Calculated properties

Compound & Symmetry & Case & Functional & Remark & Result \\
\hline
ordered ZnSe0.2S0.8 & P3m1 & at T = 300 K & r2SCAN meta-GGA & - & lattice thermal conductivity (a) 21 W/(m K); lattice thermal conductivity (b) 21 W/(m K); lattice thermal conductivity (c) 15 W/(m K) \\
SrB4S7 & Pmn2_1 & - & r2SCAN meta-GGA & - & nearest neighbours (B–S) 1.89 Å; nearest neighbours (Sr–S) 3.13 Å \\
AuAlS2 & P6_3/mmc & holes & HSE06+SOC & - & Seebeck coefficient at 300 K (doping 1e+18 per cm³) 616 μV/K; Seebeck coefficient at 300 K (doping 1e+19 per cm³) 418 μV/K; Seebeck coefficient at 300 K (doping 1e+20 per cm³) 225 μV/K; Seebeck coefficient at 300 K (doping 1e+21 per cm³) 82 μV/K \\
InSi23 & Pm-3n & at T = 600 K & r2SCAN meta-GGA & metallic, and in good metals electrons carry most of the heat; the lattice part leaves out scattering by electrons, so may be too high & lattice thermal conductivity 7.2 W/(m K); isotopically pure lattice thermal conductivity 7.2 W/(m K); lattice thermal conductivity in 100 nm grains 4.0 W/(m K); lattice thermal diffusivity 4.0 mm²/s; isochoric heat capacity 1.77 MJ/(m³ K); heat capacity weighted anharmonic linewidth percent of frequency 0.86 \\
SrZnOTe & P6_3mc & - & r2SCAN meta-GGA & - & strongest infrared line 288 cm-1; strongest infrared line's intensity 736 km/mol; total infrared intensity 1628 km/mol; highest polar longitudinal frequency 583 cm-1 \\
ZnIn2Te3Se & P1 & - & r2SCAN+rVV10 and r2SCAN & signs depend on the cell's orientation & piezoelectric stress coefficient (e21) 0.00 C/m²; piezoelectric stress coefficient (e22) -0.03 C/m²; piezoelectric stress coefficient (e23) 0.00 C/m²; piezoelectric stress coefficient (e24) 0.08 C/m²; piezoelectric stress coefficient (e25) -0.14 C/m²; piezoelectric stress coefficient (e26) 0.00 C/m² \\
DyAuPb & F-43m & - & HSE06 hybrid DFT & - & undoped Seebeck coefficient with scattering by density of states (300 K) -40 μV/K; undoped Seebeck coefficient with scattering by density of states (600 K) -26 μV/K; undoped Seebeck coefficient with scattering by density of states (900 K) -15 μV/K \\
BaTi2O5 & C2 & - & r2SCAN meta-GGA & signs depend on the cell's orientation & piezoelectric stress coefficient (e14) -0.14 C/m²; piezoelectric stress coefficient (e16) -0.09 C/m²; piezoelectric stress coefficient (e21) -0.15 C/m²; piezoelectric stress coefficient (e22) -1.65 C/m²; piezoelectric stress coefficient (e23) -0.16 C/m²; piezoelectric stress coefficient (e25) -0.02 C/m² \\